Task: estimate the r2SCAN+rVV10 result for LaGeTe in I4/mmm.
Answer: ρ 6.62 g cm⁻³, formation energy with respect to competing phases 208 meV atom⁻¹, cohesive energy 4.70 eV/atom and total density of states (TDOS) at EF 0.71 per eV per atom

Q: What does DFT (r2SCAN) give for KNaBa2V2O8 in P-3m1?
A: The ρ is 4.17 g cm⁻³, the formation energy with respect to competing phases is 37 meV atom⁻¹ and the cohesive energy is 5.53 eV/atom.

Task: estimate the DFT (PBE) result for BaScSn in I4/mmm, no. 139.
Answer: ρ 4.81 g cm⁻³, formation energy with respect to competing phases 51 meV atom⁻¹, cohesive energy 3.62 eV/atom and total density of states (TDOS) at EF 0.38 per eV per atom

Task: estimate the r2SCAN+rVV10 result for HgThV2O8 in I-4m2, no. 119.
Answer: ρ 6.51 g cm⁻³, formation energy with respect to competing phases -3 meV atom⁻¹ and cohesive energy 5.95 eV/atom

Q: What does DFT (r2SCAN) give for hexagonal ditungsten trinitride?
A: The ρ is 11.80 g cm⁻³, the formation energy with respect to competing phases is 376 meV atom⁻¹, the cohesive energy is 6.25 eV/atom and the total density of states (TDOS) at EF is 0.37 per eV per atom.

In the lab, Ni3S4 (Fd-3m) shows a density of 4.7 g/cm³.
Q: What does DFT (PBE) give for trinickel tetrasulfide in P-3m1, no. 164?
A: The ρ is 5.01 g cm⁻³, the cohesive energy is 4.03 eV/atom and the total density of states (TDOS) at EF is 0.74 per eV per atom.

Q: What does r2SCAN+rVV10 give for TlNbOCl4 in C2?
A: The ρ is 4.53 g cm⁻³, the formation energy with respect to competing phases is -9 meV atom⁻¹ and the cohesive energy is 4.26 eV/atom.

Experimentally, ZrGeTe (P4/nmm) has a density of 7.66 g/cm³ (tetragonal, X-ray density).
Task: estimate the DFT (r2SCAN) result for ZrGeTe in P4/nmm, no. 129.
Answer: ρ 6.76 g cm⁻³, formation energy with respect to competing phases -49 meV atom⁻¹, cohesive energy 4.84 eV/atom and total density of states (TDOS) at EF 0.22 per eV per atom

Task: estimate the DFT (r2SCAN) result for ZrPt2Zn in Fm-3m.
Answer: ρ 13.70 g cm⁻³, formation energy with respect to competing phases 79 meV atom⁻¹, cohesive energy 5.53 eV/atom and total density of states (TDOS) at EF 0.46 per eV per atom

Q: What does DFT (r2SCAN) give for SrNi4Ga2 in P42/mnm?
A: The ρ is 7.41 g cm⁻³, the formation energy with respect to competing phases is 100 meV atom⁻¹, the cohesive energy is 3.97 eV/atom and the total density of states (TDOS) at EF is 0.62 per eV per atom.

Experiment gives PbZrO3 (Pbam) a density of 8.3 g/cm³.
Task: estimate the DFT (r2SCAN) result for PZO in Ima2, no. 46.
Answer: ρ 8.02 g cm⁻³, formation energy with respect to competing phases 34 meV atom⁻¹ and cohesive energy 6.12 eV/atom

Task: estimate the DFT (r2SCAN) result for hexagonal CoNiP.
Answer: ρ 7.81 g cm⁻³, formation energy with respect to competing phases -20 meV atom⁻¹, cohesive energy 4.76 eV/atom and total density of states (TDOS) at EF 0.28 per eV per atom

Task: estimate the r2SCAN+rVV10 result for molybdenum trisulphide in P21/m, no. 11 (nonmagnetic calculation).
Answer: ρ 4.07 g cm⁻³, cohesive energy 4.24 eV/atom and total density of states (TDOS) at EF 0.618 per eV per atom

Task: estimate the DFT (r2SCAN) result for Li2CdCl4 in Cmmm, no. 65.
Answer: ρ 3.06 g cm⁻³, formation energy with respect to competing phases 15 meV atom⁻¹ and cohesive energy 3.10 eV/atom

Task: estimate the DFT (r2SCAN) result for calcite-type indium orthoborate in R-3c, no. 167.
Answer: ρ 5.49 g cm⁻³, formation energy with respect to competing phases -90 meV atom⁻¹ and cohesive energy 5.71 eV/atom

Task: estimate the DFT (r2SCAN) result for Na4Mg3Sb2O10 in C2/m, no. 12.
Answer: ρ 4.28 g cm⁻³ and cohesive energy 4.44 eV/atom